{"formula": "CrNi2", "sg": "I4/mmm", "case": "(001) surface, 16.0 Å film", "xc": "MEAM (force field)", "surface energy per unit area [J m-2]": 1.76}
{"formula": "Hf3Zr2Se7Te3", "sg": "P3m1", "case": "S substituting for Se (site 6 of 7), 1 in 21", "xc": "r2SCAN+D3(BJ)", "substitution energy E_sub [eV]": -0.49}
{"formula": "monoclinic Sr₃Ga₂P₄", "sg": "C2/c", "case": "point defect Ge_Ga, sublattice concentration 1/8", "xc": "PET-OMat-S (machine-learned potential)", "substitution energy E_sub [eV]": 0.90}
{"formula": "cubic MgGa₃(111) slab", "sg": "Pm3̄m", "case": "film 7.2 angstroms in thickness", "xc": "r2SCAN+SOC", "surface energy per unit area [J m-2]": 0.57}
{"formula": "monoclinic GaAl₄P₂Sb₂As", "sg": "C2", "xc": "DFT-PBEsol", "hole effective mass (harmonic mean over directions) [mₑ]": 0.233, "mixing enthalpy with respect to Imm2 GaAl₄P₂As₃ and Imm2 GaAl₄P₂Sb₃ [meV/atom]": 11.14}
{"formula": "W2P3", "sg": "C2/m", "xc": "HSE12s", "calculated band gap [eV]": 0.00}
{"formula": "tetragonal AgCd₂AlSe₄(100) slab", "sg": "I4̄2m", "case": "film 6.0 angstroms in thickness", "xc": "r2SCAN+D3(BJ)-ATM", "electron affinity (EA) [eV]": 4.42}
{"formula": "Hf2IrAl8", "sg": "P4/mmm", "case": "neutral Al-on-Hf antisite, 33-atom cell", "xc": "N12", "D(E) averaged from about 0.4 eV below to about 0.4 eV above E_F [states/eV per atom]": 0.368}
{"formula": "rhombohedral BaSrNCl", "sg": "R3m", "xc": "DFT-r2SCAN", "mean atomic volume [Å^3/atom]": 25.3}
{"formula": "monoclinic TiVO₄(010) slab", "sg": "P2₁/m", "case": "film 5.5 angstroms in thickness", "xc": "PBEsol+SOC", "largest local spin magnetic moment μ_spin [μB]": 0.939, "highest atom-resolved orbital moment m_L in absolute value [μB]": 0.016}
{"formula": "trigonal MgCd₂S₂Te(112̄0) slab", "sg": "P3m1", "case": "film 4.2 angstroms in thickness", "xc": "DFT-r2SCAN", "surface energy per unit area [J m-2]": 0.31}
{"formula": "rhombohedral Ge₄S₆SeTe", "sg": "R3m", "xc": "DFT-PBEsol", "mean atomic volume [Å^3/atom]": 20.5}
{"formula": "monoclinic In₅NP₃As(010) slab", "sg": "Cm", "case": "film 4.0 angstroms in thickness", "xc": "HISS", "calculated smallest direct gap [eV]": 2.823}
{"formula": "trigonal GaAl₃As₃Sb(112̄0) slab", "sg": "P3m1", "case": "film 8.2 angstroms in thickness", "xc": "MS-PBEl", "remark": "doubtful: it includes the strain energy of another functional's geometry", "surface energy per unit area [J m-2]": 0.53}
{"formula": "Heusler Co2MnGa", "sg": "Fm-3m", "xc": "PBEsol+DMFT", "maximum dynamically screened moment of a d shell in the paramagnetic state [μB]": 3.299, "maximum equal-time d-shell moment [μB]": 3.510}
{"formula": "FePt3Ga", "sg": "C2/c", "xc": "r2SCAN+rVV10", "D(E) averaged from about 0.2 eV below to about 0.2 eV above E_F [states/eV per atom]": 0.409, "DOS spin polarization near E_F [%]": -24.71, "largest local spin magnetic moment μ_spin [μB]": 3.413}
{"formula": "triclinic HfZrIBr₃Cl₂", "sg": "P1", "xc": "DFT (LDA)", "remark": "doubtful: it includes the strain energy of another functional's geometry", "E_f [eV per atom]": -1.82}
{"formula": "La2PdNiCu", "sg": "P21/m", "case": "(001) surface, 14.0 Å film", "xc": "DFT-HSE06", "work function φ [eV]": 3.24}
{"formula": "monoclinic Si₁₁C₃", "sg": "Cm", "case": "neutral point defect Hᵢ, 42-atom supercell, C-rich conditions", "xc": "DFT-r2SCAN", "E_form [eV]": 0.24}
{"formula": "monoclinic Pd₃Au₂Al", "sg": "C2/m", "case": "neutral point defect v_Au (site 3 of 3), 36 atoms per supercell, pure elements as reference", "xc": "DFT-r2SCAN", "E_form [eV]": 1.17}
{"formula": "orthorhombic PtZn₃", "sg": "Pmmn", "xc": "DFT-HSE06", "D(E) averaged from about 0.4 eV below to about 0.4 eV above E_F [states/eV per atom]": 0.227}
{"formula": "rhombohedral Fe₆Ga(101̄1) slab", "sg": "R3̄m", "case": "film 10.2 angstroms in thickness", "xc": "DFT-r2SCAN", "work function φ [eV]": 3.85}
{"formula": "cubic TiNbWAl", "sg": "F4̄3m", "xc": "DFT-r2SCAN", "D(E) averaged from about 0.2 eV below to about 0.2 eV above E_F [states/eV per atom]": 0.298, "avg. Fermi velocity v_F [10⁵ m/s]": 2.069}
{"formula": "tetragonal K₂Mg₂AsSb", "sg": "P4mm", "xc": "PET-OMat-S (machine-learned potential)", "G_VRH [GPa]": 15.68, "Hill-averaged Young's modulus [GPa]": 38.49, "elastic tensor component C11 [GPa]": 55.92, "elastic tensor component C12 [GPa]": 7.92, "elastic tensor component C13 [GPa]": 13.15, "elastic tensor component C33 [GPa]": 34.55}
{"formula": "orthorhombic PdNiGeSi", "sg": "Pmc2₁", "xc": "PET-OMat-S (machine-learned potential)", "lowest zone-center optical phonon frequency (negative if imaginary) [cm-1]": 96.52}
{"formula": "Rb2LiRhBr6", "sg": "P-3m1", "case": "(10-10) surface, 12.6 Å film", "xc": "DFT-PBEsol", "calculated smallest direct gap [eV]": 1.480}
{"formula": "Pt4Cu3Al", "sg": "C2/m", "case": "(100) surface, 9.9 Å film", "xc": "DFT-r2SCAN", "mean nearest-neighbor separation [Å]": 2.579, "distance between the top and bottom atomic planes of the slab [Å]": 8.087, "shortest nearest-neighbor distance [Å]": 2.520}
{"formula": "RaCoO6At", "sg": "P312", "case": "(11-20) surface, 5.2 Å film", "xc": "DFT-r2SCAN", "surface energy per unit area [J m-2]": 0.57}
{"formula": "Ga4NP2As", "sg": "P3m1", "case": "(11-20) surface, 3.7 Å film", "xc": "r2SCAN+D3(BJ)+SOC", "VBM depth below vacuum [eV]": 5.84}
{"formula": "orthorhombic NbWMo₄(010) slab", "sg": "Cmm2", "case": "film 6.7 angstroms in thickness", "xc": "r2SCAN+SOC", "remark": "doubtful: it includes the strain energy of another functional's geometry", "surface energy per unit area [J m-2]": 3.09}
{"formula": "rhombohedral Sc₄S(101̄1) slab", "sg": "R3̄m", "case": "film 5.8 angstroms in thickness", "xc": "DFT-HSE06", "calculated band gap [eV]": 0.00}
{"formula": "rhombohedral ZnInAsTe", "sg": "R3m", "xc": "DFT-PBEsol", "mean atomic volume [Å^3/atom]": 28.1}